Simulation summary

cubic SnCo4Ag [F-43m, #216] was studied in HSE06 hybrid DFT, where its density of states within about 0.2 eV of the Fermi energy equals 0.565 states/eV per atom, its spin polarization near the Fermi level equals -44.48 % and its highest spin magnetic moment among all atomic sites equals 2.151 μB.

monoclinic Sn3Ge5 [Cm, #8] (+1% equibiaxial strain in (001)) was studied in N12, where its density of states within about 0.2 eV of the Fermi energy equals 0.062 states/eV per atom.

TaW2MoP4 [P3m1] was studied in r2SCAN meta-GGA, where its density of states within about 0.2 eV of the Fermi energy equals 0.419 states/eV per atom.

Within HSE06 hybrid DFT, tetragonal ScLaS2 [P4/mmm, #123] (lattice fixed to that of LaYS2) is found to have a density of states within about 0.2 eV of the Fermi energy of 0.565 states/eV per atom and an average v_F of 6.515 10⁵ m/s.

orthorhombic W3Ta [Immm, #71] (+2% equibiaxial strain in (001)) was studied in mBEEF, where its density of states within about 0.2 eV of the Fermi energy equals 0.367 states/eV per atom, its average v_F equals 8.007 10⁵ m/s, its E(ε) − E(0) equals 18.15 meV per atom and its avg. in-plane stress (+ = tension) equals 9.115 GPa.

Within HSE06 hybrid DFT, orthorhombic CuV [Cmmm, #65] is found to have a density of states within about 0.2 eV of the Fermi energy of 0.708 states/eV per atom and an average v_F of 3.963 10⁵ m/s.

Within WC+SOC, cubic AuCaLa3 [Pm-3m, #221] (lattice fixed to that of Sr3CaAu) is found to have a density of states within about 0.2 eV of the Fermi energy of 2.654 states/eV per atom.

Within MS0, cubic AlPtRhMn [F-43m, #216] is found to have a density of states within about 0.2 eV of the Fermi energy of 0.301 states/eV per atom, an average v_F of 6.111 10⁵ m/s, a spin polarization near the Fermi level of 39.15 % and a highest spin magnetic moment among all atomic sites of 3.937 μB.

orthorhombic InAgCu4 [Cmmm, #65] was studied in HISS+SOC, where its density of states within about 0.2 eV of the Fermi energy equals 0.226 states/eV per atom.

Within r2SCAN meta-GGA, Ta2GaB [R3m] (on the lattice of Ta2GaC) is found to have a density of states within about 0.2 eV of the Fermi energy of 0.277 states/eV per atom and an average v_F of 5.660 10⁵ m/s.

rhombohedral SnVHfS6 [R3, #146] was studied in DFT-LDA, where its density of states within about 0.2 eV of the Fermi energy equals 0.367 states/eV per atom.

Within r2SCAN meta-GGA, hexagonal VZrAs2 [P63mc, #186] (lattice fixed to that of ZrTiAs2) is found to have a density of states within about 0.2 eV of the Fermi energy of 0.703 states/eV per atom, a spin polarization near the Fermi level of 42.81 % and a highest spin magnetic moment among all atomic sites of 2.126 μB.

Within optB86b-vdW, tetragonal PtNiY2C [P4/mmm, #123] is found to have a density of states within about 0.2 eV of the Fermi energy of 0.465 states/eV per atom.

orthorhombic TiZrSi [Ima2, #46] was studied in HSE06 hybrid DFT, where its density of states within about 0.2 eV of the Fermi energy equals 0.355 states/eV per atom.

Within GGA-PBEsol, monoclinic Cu2Ir [C2/m, #12] is found to have a density of states within about 0.2 eV of the Fermi energy of 1.185 states/eV per atom.

BP [Fm-3m] was studied in rSCAN, where its density of states within about 0.2 eV of the Fermi energy equals 0.353 states/eV per atom and its average v_F equals 11.67 10⁵ m/s.

Within GGA-PBEsol, cubic Ir2TaMg [Fm-3m, #225] is found to have a density of states within about 0.2 eV of the Fermi energy of 0.920 states/eV per atom and an average v_F of 3.158 10⁵ m/s.

Within HISS, trigonal Nb2TeSe3 [P3m1, #156] is found to have a density of states within about 0.2 eV of the Fermi energy of 0.758 states/eV per atom.

rhombohedral AlGa4N4As [R3m, #160] was studied in MS-B86bl, where its density of states within about 0.2 eV of the Fermi energy equals 0.129 states/eV per atom.

Sr2Al3 [Fdd2] was studied in r2SCAN meta-GGA, where its density of states within about 0.2 eV of the Fermi energy equals 0.553 states/eV per atom.

Within OFR2, ZrTiIr [Imma] is found to have a density of states within about 0.2 eV of the Fermi energy of 0.761 states/eV per atom.

tetragonal Rh4MnTa3 [I4/mmm, #139] was studied in HSE12s, where its density of states within about 0.2 eV of the Fermi energy equals 0.543 states/eV per atom, its spin polarization near the Fermi level equals -6.71 % and its highest spin magnetic moment among all atomic sites equals 4.438 μB.

orthorhombic SnZrMg6 [Amm2, #38] was studied in GGA-PBEsol (remark: doubtful), where its density of states within about 0.2 eV of the Fermi energy equals 0.592 states/eV per atom.

tetragonal VHfSi [P4/nmm, #129] was studied in HSE06 hybrid DFT, where its density of states within about 0.2 eV of the Fermi energy equals 0.330 states/eV per atom.